Simulation summary

With HSE06 hybrid DFT, we obtain for K₂Ba(NO₂)₄ (#12) a theoretical least direct gap of 4.16 eV and a theoretical band gap with spin-orbit coupling of 4.16 eV.